Calculated properties

formula & space group & case & theory & remark & surface energy per unit area [J/m²] & experimental value \\
\hline
In2GaAs2Sb & P3m1 & (11-20) surface, 4.3 Å film & r2SCAN+D4 & doubtful: it includes the strain energy of another functional's geometry & 0.5 & - \\
Ti3Ag(111) slab & #221 & 4.7 Å thick film & DFT-LDA & doubtful: it includes the strain energy of another functional's geometry & 2.0 & - \\
GaAlN2(11-20) slab & #156 & 9.5 Å thick film & DFT (PBE) & - & 1.9 & - \\
In3Al2GaP3As3 & Cm & (010) surface, 18.4 Å film & PET-OMAD-S (machine-learned potential) & - & 0.7 & - \\
CoNiGeSi(100) slab & #4 & 4.5 Å thick film & DFT-LDA & doubtful: it includes the strain energy of another functional's geometry & 1.8 & - \\
β-GaAlO3(100) slab & - & 5.8 Å thick film & SevenNet-0 (machine-learned potential) & - & 0.6 & - \\
CdZnSe2 & P3m1 & (11-20) surface, 6.2 Å film & PET-MAD-S 1.6 (machine-learned potential) & - & 0.4 & - \\
AuAsTe2(11-20) slab & #156 & 9.4 Å thick film & DFT-LDA & doubtful: it includes the strain energy of another functional's geometry & 0.2 & - \\
Mn2CoNi & P4/mmm & (110) surface, 6.1 Å film & DFT (PBEsol) & - & 2.4 & - \\
NiAs-type PtSn(11-20) slab & - & 6.2 Å thick film & revPBE & doubtful: it includes the strain energy of another functional's geometry & 0.9 & - \\
E-phase TiNiSi(100) slab & - & 12.3 Å thick film & MACE-MPA-0 (machine-learned potential) & - & 2.7 & - \\
Nb & Im-3m & (111) surface, 10.5 Å film & DFT (PBEsol) & doubtful: it includes the strain energy of another functional's geometry & 2.6 & Nb (Im-3m): mean surface energy 2.21 J/m² (at melting point, in vacuum, zero creep) \\
ScInAl2N4 & P3m1 & (11-20) surface, 5.0 Å film & r2SCAN meta-GGA & doubtful: it includes the strain energy of another functional's geometry & 1.8 & - \\
Al2AsSb(11-20) slab & #156 & 4.2 Å thick film & PBE+D3 & doubtful: it includes the strain energy of another functional's geometry & 0.6 & - \\
Li5In4 & P-3m1 & (11-20) surface, 4.7 Å film & r2SCAN meta-GGA & doubtful: it includes the strain energy of another functional's geometry & 0.6 & - \\
GaAlNP(11-20) slab & #160 & 7.1 Å thick film & DFT (PBE) & - & 0.5 & - \\